* CuAu-type InGaAs2, C substitutional on As next to a Sn substitutional on In (C_As–Sn_In), ordered alloy structure: hybrid DFT (HSE06) E_bind (isolated defects minus complex) for E_F at the VBM 0.31 eV, E_bind (isolated defects minus complex) for E_F at midgap 0.31 eV, E_bind (isolated defects minus complex) for E_F at the CBM 0.31 eV, E_bind (isolated defects minus complex) for neutral pair from neutral constituents 0.94 eV
* m-hafnium oxide, La substitutional on Hf next to a Sc substitutional on Hf (La_Hf–Sc_Hf): PBE0 (remark: the host may rearrange around La_Hf–Sc_Hf(0)) E_bind (isolated defects minus complex) for La_Hf^{0} + Sc_Hf^{0} -> (La_Hf–Sc_Hf)^{0} 1.27 eV
* β-gallium oxide, C substitutional on O next to a Hf substitutional on Ga (C_O–Hf_Ga): hybrid DFT (HSE06) E_bind (isolated defects minus complex) for C_O^{0} + Hf_Ga^{1+} -> (C_O–Hf_Ga)^{1+} -0.51 eV, E_bind (isolated defects minus complex) for C_O^{2-} + Hf_Ga^{1+} -> (C_O–Hf_Ga)^{1-} 0.70 eV
* monoclinic HZO (HfZrO4) (space group Pc, monoclinic), Mg substitutional on Hf next to a W substitutional on Hf (Mg_Hf–W_Hf), ordered alloy structure: hybrid DFT (HSE06) E_bind (isolated defects minus complex) for Mg_Hf^{1-} + W_Hf^{2+} -> (Mg_Hf–W_Hf)^{1+} 0.63 eV, E_bind (isolated defects minus complex) for Mg_Hf^{2-} + W_Hf^{2+} -> (Mg_Hf–W_Hf)^{0} 0.87 eV, E_bind (isolated defects minus complex) for Mg_Hf^{2-} + W_Hf^{1+} -> (Mg_Hf–W_Hf)^{1-} 0.49 eV, E_bind (isolated defects minus complex) for Mg_Hf^{2-} + W_Hf^{0} -> (Mg_Hf–W_Hf)^{2-} 0.06 eV, E_bind (isolated defects minus complex) for Mg_Hf^{2-} + W_Hf^{1-} -> (Mg_Hf–W_Hf)^{3-} -0.14 eV
* hafnon (hafnium silicate), B substitutional on Si next to a La substitutional on Hf (B_Si–La_Hf): hybrid DFT (HSE06) E_bind (isolated defects minus complex) for E_F at midgap -0.08 eV, E_bind (isolated defects minus complex) for E_F at the CBM -0.08 eV, E_bind (isolated defects minus complex) for neutral pair from neutral constituents 1.71 eV
* quartz (silica) (space group P3221, trigonal), Zr substitutional on Si next to interstitial K (Zr_Si–K_i): hybrid DFT (HSE06) (remark: the host may rearrange around Zr_Si–K_i(-1); Zr_Si–K_i(-1) may not be converged; the host may rearrange around K_i(-1)) E_bind (isolated defects minus complex) for Zr_Si^{0} + K_i^{1-} -> (Zr_Si–K_i)^{1-} 0.40 eV
* wurtzite gallium nitride, Zn substitutional on Ga next to a Ga self-interstitial (Zn_Ga–Ga_i): hybrid DFT (HSE06) (remark: Zn_Ga–Ga_i(0) has rearranged away from the named sites) E_bind (isolated defects minus complex) for Zn_Ga^{1-} + Ga_i^{1+} -> (Zn_Ga–Ga_i)^{0} 1.17 eV
* monoclinic IGZO (InGaZnO4) (space group P2/m, monoclinic), Zn-on-Ga antisite next to an O vacancy (Zn_Ga–V_O), ordered alloy structure: DFT (r2SCAN) E_bind (isolated defects minus complex) for Zn_Ga^{1-} + V_O^{2+} -> (Zn_Ga–V_O)^{1+} 1.17 eV, E_bind (isolated defects minus complex) for Zn_Ga^{1-} + V_O^{0} -> (Zn_Ga–V_O)^{1-} 0.25 eV